DFT results

Formula; Space group; Case; Functional; Remark; Result
MgO; Fm-3m; Sc on Mg's site next to a vacancy of Mg, charge 0, spin 1/2, about Cs symmetry, nucleus: Sc with 6 O at 2.03 to 2.18 Å, part of the defect, 4.59 Å from the atom with the most spin; PBEsol on HSE06 geometries; HSE06, which gave the structure, may spread the hole too far; net spin on the atom (in its Voronoi cell) 0.000 electrons
adsorbate-free InP(110); -; "etch step (*P)2(*PBr)InBr → the surface without it + InBr(g) (InBr leaving; once the site has reacted with 1 Br2), surface area of 1.47 nm² per cell"; transition-state theory on r2SCAN+rVV10; "not checked against measurements; a lower path may exist; a spin crossing wasn't calculated; the products lie above the transition state"; "log10 of the rate constant of crossing the barrier in s⁻¹ (25 °C) -28.4; log10 of the rate constant of crossing the barrier in s⁻¹ (250 °C) -10.1; log10 of the rate constant of crossing the barrier in s⁻¹ (600 °C) -0.4"
second transition state in the aqueous cleavage of the Si-O bond of Si(OH)3-OPO(OH)2 (a cluster model of phosphosilicate glass) by water (helped by NH3); -; "3 further explicit waters, etchant at 1 mol/L, associative path; at this point: Si-O breaks"; B3LYP-D4/C-PCM; -; "Si-O distance (bond to the leaving group) 2.297 Å; magnitude of the imaginary frequency 134 cm-1"
reaction Rh(CH2CHCHCH2)(Cp)* → Rh(Cp)* + CH2CHCHCH2* on Rh(111) precovered with 10.2 O per nm²; -; in-plane cell area 1.57 nm²; harmonic transition-state theory on r2SCAN+rVV10//rev-vdW-DF2; "the same calculation in rev-vdW-DF2 missed its lab check on clean surfaces' barriers; an adsorbate's ring lies on the surface, and has nearly left its metal; DFT didn't follow the whole path; the slab's lower magnetic state isn't used; may be too fast, as any rise to the separated fragments isn't counted"; "log10 of the forward rate constant in s⁻¹ (200 °C) -3.0; log10 of the forward rate constant in s⁻¹ (300 °C) 0.3; log10 of the forward rate constant in s⁻¹ (400 °C) 2.6"
Ta; Im-3m; P trapped at a vacancy; RPBE on rescaled r2SCAN geometries; not checked against measurements; "log10 of the vacancies per host atom needed to trap half of the P (100 °C) -48.8; log10 of the vacancies per host atom needed to trap half of the P (400 °C) -27.4; log10 of the vacancies per host atom needed to trap half of the P (800 °C) -17.6"
amorphous ternary oxide containing indium and zinc in a mole ratio of 2 to 1; -; O atom (bonded to 4 In at 2.13 to 2.48 Å), defect-free, melt-quenched sample 8; r²SCAN; "such values missed their lab check; a learned potential made the glass"; "quadrupole coupling C_Q of ¹⁷O 3.60 MHz; field-gradient asymmetry η 0.46"
gaseous WO2(NEt2)2; -; name: bis(diethylamido)dioxotungsten; ωB97M-V//ωB97X-D3(BJ); -; "W 5d share of the extra electron's orbital in the relaxed anion 62 %; O 2p share of the extra electron's orbital in the relaxed anion 11 %; N 2p share of the extra electron's orbital in the relaxed anion 11 %; W 6s share of the extra electron's orbital in the relaxed anion 6 %; root-mean-square radius of the extra electron's orbital in the relaxed anion 1.7 Å"
NaCl-type MgO with 4 Sc on Mg sites and 2 vacant Mg sites in 16 formula units; -; most stable configuration found, fully relaxed, C2/m symmetry, pseudocubic a ≤ b ≤ c; PBEsol on r2SCAN+rVV10 geometries; not checked against measurements; "mean Born effective charge of O along a -2.15 e; mean Born effective charge of O along b -2.15 e; mean Born effective charge of O along c -2.17 e"
bond-breaking step CH3OH* → CH3O* + hydrogen adatom on molybdenum (321) with a preadsorbed CH2CHCH2 density of 2.7 nm⁻²; -; in-plane cell area 1.11 nm²; r2SCAN+rVV10//rev-vdW-DF2; "the same calculation in rev-vdW-DF2 missed its lab check on clean surfaces' barriers; the layer rearranges into a higher form than its reference, and a lower one may exist"; reverse activation barrier from the separately adsorbed products 2.06 eV
NH3(a) → NH2(a) + H(a) on Si-terminated TaSi2(10-12) predosed to a coverage of 7.9 N atoms/nm²; -; in-plane cell area 1.53 nm²; optB88-vdW//rev-vdW-DF2; "the same calculation in rev-vdW-DF2 missed its lab check on clean surfaces' barriers; the barrier may be too high, as the path starts above the reactants' lowest state; the surface itself rearranges; the layer rearranges into a higher form than its reference, and a lower one may exist; the search may have missed a lower arrangement of the layer; may include a further rebuilding of the surface"; energy of the transition state less that on the clean surface, both relative to the gas -0.27 eV
alpha-quartz SiO2; P3221; C on O's site next to a vacancy of O, net spin 0 μB at charge +2 and 1 μB at charge +1; HISS; "an unsure charge correction; such values missed their lab check"; emission width at 0 K (electron capture at charge +2) 0.69 eV
C diffusion along the Rh(111)/Ti(0001) coincidence interface; -; CSL-type match of 16:13 surface cells, in-plane rotation 13.9°, Ti strain 1.6% and 1.6%; r²SCAN; "this method missed its lab check; an idealized interface; the defect probably lies lower away from the interface"; energy of the interstitial C above the most stable state of C there 0.00 eV
a-InGaZnO (In:Ga:Zn = 4:1:1); -; O atom (bonded to 3 In and 1 Zn at 2.02 to 2.47 Å), defect-free, melt-quenched sample 6; HSE06 on r2SCAN geometries; "such values missed their lab check; a learned potential made the glass"; quadrupole coupling C_Q of ¹⁷O 2.53 MHz
rutile GeO2; P42/mnm; Ir on Ge's site, charge 0, spin 1/2, about D2h symmetry, nucleus: Ge with 6 O at 1.86 to 1.92 Å, 2.92 Å from the atom with the most spin, mean of 2 alike; HSE06; the isotropic part lacks core polarization; "principal ⁷³Ge hyperfine value (smallest in size) 2.19 MHz; principal ⁷³Ge hyperfine value (middle in size) 2.38 MHz; principal ⁷³Ge hyperfine value (largest in size) 2.43 MHz"
TiAl3 (titanium trialuminide); I4/mmm; vacancy-assisted chromium migration, from substitutional Cr on the Al sublattice plus an Al vacancy, the most stable pair having Cr on an Ti site; optB86b-vdW on r2SCAN geometries; "the same calculation in r2SCAN missed its lab check; an upper bound"; activation energy of diffusion at a fixed vacancy concentration 0.64 eV
cubic Y2O3; Ia-3; N on O's site next to Si on Y's site, charge +1, C1 symmetry, local vibrational mode: the 3rd highest of 5, shared by the defect's Si and N; r²SCAN; -; "share of the mode's kinetic energy (on the defect's Si) 0.38; share of the mode's kinetic energy (on an O 1.69 Å from the defect's Si, the higher in share of 2 such) 0.31; share of the mode's kinetic energy (on the defect's N) 0.13; share of the mode's kinetic energy (on an O 1.69 Å from the defect's Si, the lower in share of 2 such) 0.12; angle of the motion from a ⟨100⟩ direction (for the defect's Si) 22 degrees"